Within HSE06 ΔSCF on r2SCAN+rVV10 geometries, a surface Zr atom (bonded to 6 O and H; 1.6 Å below the adsorbate-free surface's top heavy atom; one of 2 alike) beside intact adsorbed SiH4 on ZrO$_{2}$($\bar{1}$11) (monoclinic, hydroxylated, bridging OH at 4.5 nm⁻²) (coverage 0.75 × 10¹⁴ cm⁻²) (remark: its lab check passed, but had no case like this; a bond of the surface opens; less sure for a transition metal in a compound) is found to have a Zr 3d5/2 BE shift from the substrate signal of -0.06 eV.
Within r2SCAN on HSE06 geometries, C on O's site next to La on Hf's site in monoclinic HfO2 in P21/c (charge -2, spin 1/2, on the O site with 4 Hf at a mean 2.20 Å, about C1 symmetry, nucleus: C with 3 Hf at 2.15 to 2.20 Å and 1 La at 2.37 Å, part of the defect and with the most spin) (remark: in a test radical the isotropic part was over 25% off the all-electron value) is found to have an isotropic HFCC for ¹³C of 87.6 MHz and a dipolar part of the ¹³C hyperfine interaction, (A∥ − A$_{iso}$)/2 of 61.0 MHz.